hybrid DFT (HSE06) gives LiSc2NbO6 (space group R3) (+1.5% biaxial strain in the (0001) plane) a lowest optical phonon at the zone centre (negative if imaginary) of 153.5 cm⁻¹.
r2SCAN+D3(BJ) gives Ga1 In3 Se4 (space group No. 160) (biaxial ε∥ = +1.5%, (0001) plane) a lowest optical phonon at the zone centre (negative if imaginary) of 18.10 cm⁻¹.
hybrid DFT (HSE06) gives HfPt2Ga (space group P63/mmc) a lowest optical phonon at the zone centre (negative if imaginary) of 62.95 cm⁻¹.
PET-OMAD-S (machine-learned potential) gives Ag2 Cd1 Ge1 Se2 Te2 (space group No. 5) (biaxial ε∥ = +0.75%, (100) plane) a lowest optical phonon at the zone centre (negative if imaginary) of 26.66 cm⁻¹.
DFT (PBEsol) predicts that Ba2 Br2 Hg1 O2 (space group No. 12) (+2.4% [001] uniaxial strain, lateral dimensions fixed) has a lowest optical phonon at the zone centre (negative if imaginary) of 56.37 cm⁻¹, a mean electronic relative permittivity of 3.967 and a long-wavelength refractive index (mean over directions) of 1.992.
PET-OMAD-S (machine-learned potential) predicts that hafnium diantimonide (space group No. 129) has a lowest optical phonon at the zone centre (negative if imaginary) of 68.48 cm⁻¹.
HISS gives Cr1 Ta3 (space group No. 123) a lowest optical phonon at the zone centre (negative if imaginary) of 94.41 cm⁻¹.
SG4 gives Ag2 Al3 Sr1 (space group No. 191) a lowest optical phonon at the zone centre (negative if imaginary) of 98.88 cm⁻¹.